Calculated properties

Q: What does PBE0-D3(BJ)//ωB97X-D3(BJ) give for the gas-phase oxidative addition Ru(dmbd)(CO)2 + Si2H6 → Ru(SiH3)2(dmbd)(CO)2 (dmbd: 2,3-dimethylbutadiene) (remark: the same calculation in ωB97M-V missed its lab check on transition metals' reaction enthalpies; the bond is only partly broken in the product)?
A: The Δ_rH(298 K) is -145.0 kJ/mol.

Task: estimate the PBE0-D3(BJ) result for the gas-phase reaction SiH3OC(CF3)(CHC(CF3)(O)) → SiH3OC(CF3)(CHCO) + CF3 (remark: not checked against measurements).
Answer: Δ_rH(298 K) 323.2 kJ/mol and entropy of reaction at 298 K and 1 bar 210 J/(mol K)

Q: What does PW6B95-D3(BJ)//ωB97X-D3(BJ) give for the bimolecular gas-phase insertion step SiCl2 + In(CH3)3 → In(SiCl2CH3)(CH3)2?
A: The Δ_rH(298 K) is -198.3 kJ/mol.

Q: What does PBE0-D3(BJ)//ωB97X-D3(BJ) give for the gas-phase abstraction Si(CH3)3(N(CH3)2) + CH3 → Si(CH3)3(N(CH2)(CH3)) + CH4?
A: The Δ_rH(298 K) is -61.7 kJ/mol.

Q: What does rev-vdW-DF2//PBE0-D3(BJ) give for the gas-phase reaction Rh(cod)Cp → Rh(cyclo[CH2CH2CHCHCH2CHCHCH]) + CpH (cod: 1,5-cyclooctadiene) (remark: not checked against measurements; a ground state's spin is unsure)?
A: The Δ_rH(298 K) is 360.1 kJ/mol.

Task: estimate the ωB97M-V//ωB97X-D3(BJ) result for the gas-phase addition of Si2H6 to RuO4 to form RuO2(SiH3O)2 (remark: not checked against measurements).
Answer: Δ_rH(298 K) -444.0 kJ/mol, ΔG_rxn (100 °C, 1 bar) -396.0 kJ/mol, ΔG_rxn (200 °C, 1 bar) -381.8 kJ/mol, ΔG_rxn (300 °C, 1 bar) -367.6 kJ/mol and ΔG_rxn (400 °C, 1 bar) -353.3 kJ/mol

Q: What does r2SCAN-D4//PBE0-D3(BJ) give for the gas-phase reaction ZnH(iPr) → Zn + C3H8 (remark: not checked against measurements)?
A: The ΔH_rxn at 298 K is -38.8 kJ/mol.

Q: What does r2SCAN-D4//PBE0-D3(BJ) give for the gas-phase reaction Al(CH3)I2 → Al(CH3)I + I (remark: not checked against measurements)?
A: The Δ_rH(298 K) is 330.1 kJ/mol.

Q: What does CCSD(T)//PBE0-D3(BJ) give for the gas-phase reaction InMe2(iPr) → InHMe2 + propene (remark: not checked against measurements)?
A: The ΔH_rxn at 298 K is 81.5 kJ/mol.

Task: estimate the r2SCAN-D4//ωB97X-D3(BJ) result for the gas-phase protolysis TaCl5 + (CH3)3CNH2 → Ta((CH3)3CNH)Cl4 + HCl (remark: the same calculation in ωB97M-V missed its lab check on transition metals' reaction enthalpies).
Answer: Δ_rH(298 K) 21.6 kJ/mol

Task: estimate the CCSD(T)//PBE0-D3(BJ) result for the gas-phase reaction TaF4(NEt2) → TaHF4 + EtN=CHMe (remark: not checked against measurements).
Answer: ΔH_rxn at 298 K 203.7 kJ/mol

Q: What does r2SCAN+rVV10//PBE0-D3(BJ) give for the gas-phase reaction Al(acac)Cl2 → Al(CH3C(O)CHC(CH2)O)Cl2 + H (acac: acetylacetonate) (remark: not checked against measurements)?
A: The Δ_rH(298 K) is 369.7 kJ/mol.

Q: What does r2SCAN-D4//PBE0-D3(BJ) give for the gas-phase reaction WF4 + H2 → WHF3 + HF (remark: not checked against measurements)?
A: The ΔH_rxn at 298 K is 119.8 kJ/mol.

Q: What does PW6B95-D3(BJ)//ωB97X-D3(BJ) give for the gas-phase formation of CH3N(CH3)SiH2SiH3 and H2 from SiH3N(CH3)2 and SiH4 by silylation (remark: not checked against measurements)?
A: The Δ_rH(298 K) is 14.1 kJ/mol.

Q: What does PW6B95-D3(BJ)//ωB97X-D3(BJ) give for the gas-phase reaction between MoF6 and SiH3 yielding MoF5 and SiH3F by abstraction (remark: the same calculation in ωB97M-V missed its lab check on transition metals' reaction enthalpies)?
A: The Δ_rH(298 K) is -269.7 kJ/mol.

Task: estimate the PW6B95-D3(BJ)//ωB97X-D3(BJ) result for the bimolecular gas-phase insertion step SiCl2 + WOF4 → WO(SiCl2F)F3 (remark: the same calculation in ωB97M-V missed its lab check on transition metals' reaction enthalpies).
Answer: Δ_rH(298 K) -144.7 kJ/mol

Task: estimate the r2SCAN-D4//PBE0-D3(BJ) result for the gas-phase reaction Zr(OiPr)4 → ZrH(OiPr)3 + Me2CO (remark: not checked against measurements).
Answer: ΔH_rxn at 298 K 214.9 kJ/mol

Task: estimate the CCSD(T)//ωB97X-D3(BJ) result for the vapor-phase conversion of SiHCl3 and Al(CH3)3 into SiCl3CH3 and AlH(CH3)2 by exchange of ligands (remark: not checked against measurements).
Answer: Δ_rH(298 K) -17.3 kJ/mol

Task: estimate the r2SCAN-D4//PBE0-D3(BJ) result for the gas-phase reaction InMe2(OiPr) + NH3 → InMe(NH2)(OiPr) + CH4 (remark: not checked against measurements).
Answer: ΔH_rxn at 298 K -33.0 kJ/mol

Q: What does PBE0-D3(BJ)//ωB97X-D3(BJ) give for the vapor-phase conversion of MoO2I2 and BH3 into MoH(O)2I and BH2I by exchange of ligands (remark: not checked against measurements)?
A: The Δ_rH(298 K) is 59.1 kJ/mol.

Task: estimate the ωB97M-V//ωB97X-D3(BJ) result for the gas-phase addition of NH3 to MoO2Cl2 to form Mo(NH2O)(OH)Cl2 (remark: not checked against measurements).
Answer: Δ_rH(298 K) 163.0 kJ/mol, ΔG_rxn (100 °C, 1 bar) 210.8 kJ/mol, ΔG_rxn (200 °C, 1 bar) 223.9 kJ/mol, ΔG_rxn (300 °C, 1 bar) 236.9 kJ/mol and ΔG_rxn (400 °C, 1 bar) 249.7 kJ/mol

Task: estimate the r2SCAN+rVV10//PBE0-D3(BJ) result for the gas-phase reaction SiH2Br2 → SiBr2 + H2 (remark: not checked against measurements).
Answer: Δ_rH(298 K) 148.1 kJ/mol

Q: What does CCSD(T)//PBE0-D3(BJ) give for the gas-phase reaction BCl2(StBu) → BCl2(SH) + Me2C=CH2 (remark: not checked against measurements)?
A: The ΔH_rxn at 298 K is 77.3 kJ/mol.

Q: What does PBE0-D3(BJ)//ωB97X-D3(BJ) give for the vapor-phase conversion of RuCl2(CO)3 and AlH3 into RuHCl(CO)3 and AlH2Cl by exchange of ligands (remark: not checked against measurements)?
A: The Δ_rH(298 K) is -145.9 kJ/mol.